Calculated properties

PBEsol ΔSCF on HSE06 geometries predicts that an N atom (bonded to 3 Si at 1.70 to 1.74 Å; 1.1 Å into the amorphous SiO2 from the interface) in a stack of SiO₂/Si₃N₄ interface (remark: atoms' shifts narrowly missed their lab check; one small model of the interface; includes this model's interface dipole) has a N 1s core-level shift with respect to the mean binding energy in the a-Si₃N₄ interior of 0.25 eV, an initial-state N 1s CLS (vs. a-Si₃N₄ interior average) of -0.17 eV and a final-state part of the N 1s CLS (vs. a-Si₃N₄ interior mean) of 0.42 eV. one-shot HSE06 on r²SCAN+rVV10 orbitals and geometries gives a vacuum-separated HfO₂ (010) slab containing 6 cation planes and constructed from the antipolar orthorhombic structure (space group Pbca) (indexed on a 10.0 × 5.2 × 5.0 Å cell, at +1.5% biaxial strain, bare) (remark: this method missed its lab check; the k-mesh can miss a band edge) a mean bulk-based ionization potential (IP) of the top and bottom surfaces of 9.32 eV. PBEsol + Kubo-Greenwood gives randomly placed Ru vacancies in Ru2Al3 [I4/mmm] (6.0 per 100 lattice sites, or 15% of the Ru sites, atoms at rest, averaged over directions) (remark: not checked against measurements) a residual resistivity ρ_0 of 115 μΩ cm and a residual resistivity per unit defect concentration of 19 μΩ cm per % of sites. r²SCAN+rVV10//rev-vdW-DF2 gives the H-transfer step from adsorbed CH₂CHCCH₂O to the Ru(101̄5) surface, CH₂CHCCH₂O* → CHCHCCH₂O* + H* (remark: the same calculation in rev-vdW-DF2 missed its lab check) an E_TS − E_IS, with the adsorbed reactant as initial state of 0.24 eV.